Simulation summary

According to r2SCAN, ZrN (Fm-3m) (in tension along [111], other stresses relaxed) has a transverse strain (perpendicular to the load and to [1-10], at 1% tensile strain) of -0.3 %, a transverse strain (perpendicular to the load and to [1-10], at 2.5% tensile strain) of -0.7 %, a transverse strain (perpendicular to the load and to [1-10], at 5% tensile strain) of -1.3 %, a transverse strain (perpendicular to the load and to [1-10], at 7.5% tensile strain) of -1.9 %, a transverse strain (perpendicular to the load and to [1-10], at 10% tensile strain) of -2.4 % and a transverse strain (perpendicular to the load and to [1-10], at 12.5% tensile strain) of -2.8 %. At the PBEsol ΔSCF on r²SCAN+rVV10 geometries level, an N atom (bonded to 3 C and Al) of intact adsorbed AlH3(NMe3) on adsorbate-free Mo(110) (coverage 0.89 per nm²) (remark: not checked against measurements; at best metastable, as a reacted form is lower; the hole is probably overscreened in this small cell) shows a core-level N 1s binding-energy shift (relative to N bonded to 3 C and Al in gaseous AlH3(NMe3), after adding the adsorbate-free surface's work function) of 0.17 eV. At the r²SCAN+rVV10 level, the reaction Cl* → Cl(g) (desorption of a radical) at a surface In atom on otherwise clean (110)-oriented InSb surface (a neighbouring Sb bears nothing, 1.80 nm² cell) (remark: not checked against measurements) shows a desorption energy of 2.76 eV. According to r²SCAN on HSE06 geometries, a pair made of Zn-site Li and Zn-site Mg (Li$_\text{Zn}$–Mg$_\text{Zn}$) in InGaZnO$_{4}$ (P2/m, #10) (Ga and Zn ordered in rows, charge +1, spin 1, about Cs symmetry, nucleus: Ga with 4 O at 1.84 to 1.87 Å, 2.67 Å from the atom with the most spin, mean of 2 alike) (remark: the isotropic part lacks core polarization; in a test radical the isotropic part was over 25% off the all-electron value) has an isotropic ⁶⁹Ga hyperfine coupling a of -18.3 MHz and an axial ⁶⁹Ga hyperfine coupling b (A∥ = a + 2b) of 0.26 MHz. According to RPBE on rescaled r²SCAN geometries, F diffusing interstitially in Ta$_{2}$C (P-3m1, #164) (remark: not checked against measurements) has a migration barrier for diffusion in three dimensions (without zero-point energy) of 4.96 eV and a migration barrier for diffusion in three dimensions (with zero-point energy from r2SCAN) of 4.95 eV. At the r²SCAN+rVV10//rev-vdW-DF2 level, the reaction HCOOH* → HCO* + OH* on Rh(211) precovered with 9.4 CO per nm² (1.07 nm² cell) (remark: the same calculation in rev-vdW-DF2 missed its lab check on clean surfaces' barriers; the slab's lower magnetic state isn't used) shows an activation barrier from the adsorbed reactant of 1.78 eV, a reverse activation barrier from the separately adsorbed products of 1.45 eV, an energy of the transition state relative to the gas-phase reactant of 0.76 eV and an energy of the transition state less that on the clean surface, both relative to the gas of 1.35 eV. At the HSE06 level, an O vacancy with added 2 H near the interface of amorphous Al2O3 on ZnO(11-20) (0.5 Å into the ZnO from interface 1) (remark: one site in one model) shows a net spin moment (charge state +2) of 0.00 μB. At the r²SCAN on HSE06 geometries level, a pair made of a substitutional As impurity and a substitutional S impurity (As$_\text{Si}$–S$_\text{Si}$) in Si (charge 0, spin 1/2, about Cs symmetry, nucleus: Si with 1 S at 2.28 Å and 3 Si at 2.33 to 2.36 Å, 3.95 Å from the atom with the most spin) (remark: the cell is far too small for this state; the isotropic part lacks core polarization) shows an isotropic ²⁹Si hyperfine coupling a of -28.9 MHz and an axial ²⁹Si hyperfine coupling b (A∥ = a + 2b) of -8.10 MHz. According to HISS, a C dangling bond (backed by three C) with added H near the interface of SiO2 on diamond(111) (0.9 Å into the diamond from interface 2) (remark: one site in one model; a lower structure may be missing; not checked against measurements) has a passivation reaction energy (negative if exothermic) exchanging atoms with H2 molecules (Fermi level at mid-gap of diamond) of -2.27 eV. At the r2SCAN level, Hf-site Sc (Sc$_\text{Hf}$) in HfZrO$_{4}$ (P2$_{1}$, #4) (an ordered alloy) shows a Bader charge of the Sc atom (defect charge +1) of 2.11 e and a Bader charge of the Sc atom (defect charge -1) of 2.14 e. According to r²SCAN+rVV10//rev-vdW-DF2, the reaction Si$_{3}$H$_{8}$* → SiH$_{3}$SiHSiH$_{3}$* + H* on Co/Si-terminated CoSi(100) precovered with 1.9 (Cp) per nm² (1.56 nm² cell) (remark: the same calculation in rev-vdW-DF2 missed its lab check on clean surfaces' barriers; the slab's lower magnetic state isn't used; the clean surface's cell may differ in width; the clean surface's value is doubtful) has an energy of the transition state less that on the clean surface, both relative to the gas of 0.46 eV. According to HISS + transition-state theory with a kT/h prefactor, an O vacancy near the interface of amorphous Al2O3 on SnO(001) (7.6 Å into the SnO from interface 1, total charge 0, reaction: the O vacancy + H2 → 2 H on its cations) (remark: one path at one site in one model; not checked against measurements) has a log10 of the zero-point-corrected forward rate per second (at 125 °C) of 8.0, a log10 of the zero-point-corrected forward rate per second (at 400 °C) of 10.2, a log10 of the zero-point-corrected reverse rate per second (at 125 °C) of -2.1 and a log10 of the zero-point-corrected reverse rate per second (at 400 °C) of 4.2. According to one-shot HSE06 on r²SCAN+rVV10 orbitals and geometries, a free-standing (101) film of 6 cation layers cut from tetragonal (P42/nmc) ZrO2 (indexed on a 3.6 × 3.6 × 5.2 Å cell, with 2 H2O taken up on each face, doped with 2 Al for Zr and 1 O vacancy per 45 Å² cell, dopants in the outermost cation layer) (remark: the same calculation in r2SCAN+rVV10 missed its lab check; includes a lasting rearrangement of the host; the doped film is only metastable with the dopants in the middle) has a segregation energy from the film's middle (negative if favorable) of -0.944 eV per Al. According to r²SCAN on HSE06 geometries, In-site Tc (Tc$_\text{In}$) in bixbyite In$_{2}$O$_{3}$ (charge +2, spin 1, on the In site with 6 O at a mean 2.19 Å, about C2 symmetry, nucleus: Tc with 6 O at 1.90 to 2.13 Å, part of the defect and with the most spin) (remark: transition-metal guests' couplings missed their lab check; the orbital term is left out, and may be large) has an isotropic ⁹⁹Tc hyperfine coupling a of -302 MHz and an axial ⁹⁹Tc hyperfine coupling b (A∥ = a + 2b) of 39.6 MHz. According to r²SCAN+rVV10, the reaction Si-O + NH3 → Si-NH2 + H-O of one molecule with one Si-O bond in HfSiO$_{4}$ in the amorphous state (at one 1.59 Å bond picked for a low transition state, with the attacked Si bonded to 4 O, and the leaving O to 1 Si and 1 Hf at an angle of 117° to the bond) (remark: barely checked against measurements; a learned potential made the glass; other bonds change too; probably about 0.2 eV too low, to judge by coupled cluster on molecules; the search is unsure in glasses with a metal; the attacked bond doesn't fully break) has a transition-state energy (relative to the free gas and the empty glass) of -0.09 eV. According to HSE06, a pair made of B-site C and N-site O (C$_\text{B}$–O$_\text{N}$) in BN (F-43m, #216) (in its lowest form at each charge) (remark: not checked against measurements) has a lowest principal value of the elastic dipole (positive if it expands the crystal) (charge 0) of -5.4 eV, a middle principal value of the elastic dipole (positive if it expands the crystal) (charge 0) of -5.4 eV and a highest principal value of the elastic dipole (positive if it expands the crystal) (charge 0) of 22.2 eV. At the LAK on r²SCAN geometries level, a Zn atom (bonded to 4 O; 2.95 Å from the defect) at an O vacancy with one H 2.9 Å away (charge -1; as H on metal; the missing O was bonded to 1 Ga and 3 Zn; the metals nearest to the vacant site are Zn at 1.7 Å, Ga at 1.7 Å, Zn at 1.7 Å, Zn at 2.6 Å and Zn at 2.9 Å) in amorphous InGaZnO_x (In/Ga/Zn molar ratio 1/3/6) (remark: such values missed their lab check; a learned potential made the glass; metals trap two of the electrons, and in HSE06 such forms are almost never as stable as charge +1) shows a quadrupole coupling C_Q of ⁶⁷Zn of -15.3 MHz. At the rev-vdW-DF2 level, an ordered monolayer of the thiol C7H8S (R-SH → RS* + ½ H2, R = benzyl) on bare Pt(111) (4.28 molecules per nm², 2 per cell) (remark: this kind of calculation missed its lab check; such changes were mostly too negative) shows a change in work function on coating of -2.21 eV. According to HSE06 on r²SCAN geometries, an O atom (bonded to 2 Ga and 1 Zn; 2.50 Å from the defect) at an O vacancy (charge +2; the missing O was bonded to 3 Ga; nearest metals Ga at 2.3 Å, Ga at 2.3 Å, Ga at 2.9 Å, Ga at 3.0 Å and Zn at 3.3 Å) in amorphous gallium-zinc oxide (5:1 Ga:Zn) (remark: such values missed their lab check; a learned potential made the glass; includes a lasting rearrangement of the glass) has a quadrupole coupling C_Q of ¹⁷O of 7.00 MHz. According to ωB97M-V/SMD//B3LYP-D4 with no outer waters, [CuBr$_{2}$(H$_{2}$O)$_{3}$]⁰(aq) (square pyramidal, doublet) has an intrinsic atomic orbital charge on Cu of 1.27 e, a mean intrinsic atomic orbital charge per Br ligand of -0.74 e, a mean intrinsic atomic orbital charge per water ligand of 0.07 e, an intrinsic atomic orbital charge on the most positive H of 0.434 e and a spin population on Cu of 0.69. At the r2SCAN level, an O vacancy with 2 La in place of 2 Hf beside it near the interface of amorphous HfO2 on amorphous In2O3 (1.0 Å into the amorphous HfO2 from interface 1) (remark: one site in one model; a metastable level in HSE06; involves a charge at which the stack's own anions bond to each other; the same calculation in HSE06 missed its lab check) shows a transition level above valence band of amorphous In2O3 (+2/+1) of 0.84 eV. At the HSE06-D3(BJ)//r²SCAN+rVV10 level, the reaction NH3(g) → NH2* + H* (dissociative adsorption; NH2 goes to the Ge atom and H to the Sn atom) at the two atoms of one dimer (bare Ge and bare Sn) on clean Ge(001) 2×1 (2.56 nm² cell) (remark: r2SCAN+rVV10 missed its lab check on barriers) shows an activation barrier (from the adsorbed state) of 1.89 eV, a transition-state energy (relative to the separated reactants) of 0.67 eV and a reverse barrier of 1.20 eV. At the LAK on r²SCAN geometries level, an O atom (bonded to 4 In; 2.98 Å from the defect) at an O vacancy (charge 0; the missing O was bonded to 3 In; nearest metals In at 1.7 Å, In at 2.3 Å, In at 2.5 Å, In at 3.0 Å and In at 3.2 Å) in amorphous indium-zinc oxide (2:1 In:Zn) (remark: such values missed their lab check; a learned potential made the glass; the structure isn't a minimum in HSE06) shows a quadrupole coupling C_Q of ¹⁷O of -2.39 MHz. According to r2SCAN, an In atom (bonded to 5 O at 2.08 to 2.22 Å) in amorphous In-Ga oxide (In:Ga = 1:2) (defect-free, quenched sample 4) (remark: such values missed their lab check, which had only other elements; a learned potential made the glass) has a quadrupole coupling C_Q of ¹¹⁵In of 301 MHz and a field-gradient asymmetry η of 0.58.